Simulation summary

CuTi6Te2 (#189), (10-10) face, 6.1 Å film
functional: PBEsol+DMFT
maximum long-time d-shell magnetic moment in the paramagnetic phase: 0.560 μ_B
maximum short-time (τ = 0) d-shell moment: 1.757 μ_B
quasiparticle mass renormalisation: 1.440

Hf5Cr3Zn4N4 (Cm)
functional: PBEsol+DMFT
maximum long-time d-shell magnetic moment in the paramagnetic phase: 3.218 μ_B
maximum short-time (τ = 0) d-shell moment: 3.536 μ_B

In3TiMg2S8 (#166), Al-for-Mg substitution, 1 in 4
functional: PBEsol+DMFT
maximum long-time d-shell magnetic moment in the paramagnetic phase: 1.375 μ_B
maximum short-time (τ = 0) d-shell moment: 1.799 μ_B

Al3ZnCo2 (#123), (110) face, 8.1 Å film
functional: PBEsol+DMFT
maximum long-time d-shell magnetic moment in the paramagnetic phase: 0.472 μ_B
maximum short-time (τ = 0) d-shell moment: 1.402 μ_B
quasiparticle mass renormalisation: 1.685

Al3ZnNb2 (#194)
functional: PBEsol+DMFT
maximum long-time d-shell magnetic moment in the paramagnetic phase: 0.106 μ_B
maximum short-time (τ = 0) d-shell moment: 1.744 μ_B
quasiparticle mass renormalisation: 1.095

PdGaO2 (P63/mmc), neutral Ga vacancy, 32-atom cell
functional: PBEsol+DMFT
maximum long-time d-shell magnetic moment in the paramagnetic phase: 0.109 μ_B
maximum short-time (τ = 0) d-shell moment: 0.925 μ_B

VMo2TaS8 (Pmm2), In substituting for Mo (site 2 of 2), 1 in 4
functional: PBEsol+DMFT
maximum long-time d-shell magnetic moment in the paramagnetic phase: 0.362 μ_B
maximum short-time (τ = 0) d-shell moment: 1.802 μ_B

WFeIr6 (P4/mmm), neutral W vacancy, 32-atom cell
functional: PBEsol+DMFT
maximum long-time d-shell magnetic moment in the paramagnetic phase: 1.958 μ_B
maximum short-time (τ = 0) d-shell moment: 2.477 μ_B

Ga2Co3Y (#191)
functional: PBEsol+DMFT
maximum long-time d-shell magnetic moment in the paramagnetic phase: 0.494 μ_B
maximum short-time (τ = 0) d-shell moment: 1.501 μ_B

NiBa2O4 (#139)
functional: PBEsol+DMFT
maximum long-time d-shell magnetic moment in the paramagnetic phase: 0.186 μ_B
maximum short-time (τ = 0) d-shell moment: 1.237 μ_B

NiK2Br5 (#107)
functional: PBEsol+DMFT
maximum long-time d-shell magnetic moment in the paramagnetic phase: 1.039 μ_B
maximum short-time (τ = 0) d-shell moment: 1.403 μ_B

VSnSe4 (C2/m), sheet, 2 layers
functional: PBEsol+DMFT
maximum long-time d-shell magnetic moment in the paramagnetic phase: 0.911 μ_B
maximum short-time (τ = 0) d-shell moment: 1.997 μ_B
quasiparticle mass renormalisation: 1.814

TaRuSi (P21/m)
functional: PBEsol+DMFT
maximum long-time d-shell magnetic moment in the paramagnetic phase: 0.101 μ_B
maximum short-time (τ = 0) d-shell moment: 1.473 μ_B
quasiparticle mass renormalisation: 1.078

Ni2Co2Ru3 (#166), (0001) face, 14.3 Å film
functional: PBEsol+DMFT
maximum long-time d-shell magnetic moment in the paramagnetic phase: 0.536 μ_B
maximum short-time (τ = 0) d-shell moment: 1.611 μ_B
quasiparticle mass renormalisation: 1.796

YRuIrSi2 (I-4m2), Pd substituting for Ru, 20% Pd
functional: PBEsol+DMFT
maximum long-time d-shell magnetic moment in the paramagnetic phase: 0.021 μ_B
maximum short-time (τ = 0) d-shell moment: 1.410 μ_B

Ni4Fe5Mn (#47)
functional: PBEsol+DMFT
maximum long-time d-shell magnetic moment in the paramagnetic phase: 2.032 μ_B
maximum short-time (τ = 0) d-shell moment: 2.470 μ_B

ScPdGa (P-62m), (10-10) surface, 6.3 Å film
functional: PBEsol+DMFT
maximum long-time d-shell magnetic moment in the paramagnetic phase: 0.005 μ_B
maximum short-time (τ = 0) d-shell moment: 0.774 μ_B
quasiparticle mass renormalisation: 1.003

BaCo2P2O8 (R-3)
functional: PBEsol+DMFT
maximum long-time d-shell magnetic moment in the paramagnetic phase: 2.869 μ_B
maximum short-time (τ = 0) d-shell moment: 2.892 μ_B

AuRh2La2 (#127)
functional: PBEsol+DMFT
maximum long-time d-shell magnetic moment in the paramagnetic phase: 0.032 μ_B
maximum short-time (τ = 0) d-shell moment: 1.167 μ_B
quasiparticle mass renormalisation: 1.060

paramontroseite VO2 (Pnma)
functional: PBEsol+DMFT
maximum long-time d-shell magnetic moment in the paramagnetic phase: 0.705 μ_B
maximum short-time (τ = 0) d-shell moment: 1.584 μ_B

molybdenum diarsenide (MoAs2) (#4)
functional: PBEsol+DMFT
maximum long-time d-shell magnetic moment in the paramagnetic phase: 0.056 μ_B
maximum short-time (τ = 0) d-shell moment: 1.733 μ_B
quasiparticle mass renormalisation: 1.110

Cu2CoRu (#123), Pt-for-Co substitution, 1 in 9
functional: PBEsol+DMFT
maximum long-time d-shell magnetic moment in the paramagnetic phase: 1.327 μ_B
maximum short-time (τ = 0) d-shell moment: 1.747 μ_B

NiCo (#12)
functional: PBEsol+DMFT
maximum long-time d-shell magnetic moment in the paramagnetic phase: 0.899 μ_B
maximum short-time (τ = 0) d-shell moment: 1.639 μ_B
quasiparticle mass renormalisation: 2.249

Ni4CaO8 (#166), Te-for-Ni substitution (site 1 of 2), 1 in 8
functional: PBEsol+DMFT
maximum long-time d-shell magnetic moment in the paramagnetic phase: 1.775 μ_B
maximum short-time (τ = 0) d-shell moment: 1.843 μ_B

Ru8Si9Ge3 (C2)
functional: PBEsol+DMFT
maximum long-time d-shell magnetic moment in the paramagnetic phase: 0.062 μ_B
maximum short-time (τ = 0) d-shell moment: 1.433 μ_B

D019 Co3Mo (#194), W-for-Co substitution, 1 in 18
functional: PBEsol+DMFT
maximum long-time d-shell magnetic moment in the paramagnetic phase: 0.305 μ_B
maximum short-time (τ = 0) d-shell moment: 1.775 μ_B

V2TiHf2S10 (#164), Bi-for-vanadium substitution, 1 in 6
functional: PBEsol+DMFT
remark: doubtful: the cells may differ in a second way, such as a distortion that only some of them made, so their differences needn't come from the stated change
maximum long-time d-shell magnetic moment in the paramagnetic phase: 1.200 μ_B
maximum short-time (τ = 0) d-shell moment: 2.019 μ_B

C54 Al2Ru, Y-for-Ru substitution, 1 in 8
functional: PBEsol+DMFT
maximum long-time d-shell magnetic moment in the paramagnetic phase: 0.086 μ_B
maximum short-time (τ = 0) d-shell moment: 1.436 μ_B

GaNiIr2 (#225)
functional: PBEsol+DMFT
maximum long-time d-shell magnetic moment in the paramagnetic phase: 0.364 μ_B
maximum short-time (τ = 0) d-shell moment: 1.077 μ_B

CrRe4Si3 (#140)
functional: PBEsol+DMFT
maximum long-time d-shell magnetic moment in the paramagnetic phase: 0.481 μ_B
maximum short-time (τ = 0) d-shell moment: 2.034 μ_B
quasiparticle mass renormalisation: 1.119

InPd2AgAu (#8)
functional: PBEsol+DMFT
maximum long-time d-shell magnetic moment in the paramagnetic phase: 0.020 μ_B
maximum short-time (τ = 0) d-shell moment: 0.634 μ_B
quasiparticle mass renormalisation: 1.025

IrCoNb2 (#31)
functional: PBEsol+DMFT
maximum long-time d-shell magnetic moment in the paramagnetic phase: 0.209 μ_B
maximum short-time (τ = 0) d-shell moment: 1.734 μ_B
quasiparticle mass renormalisation: 1.235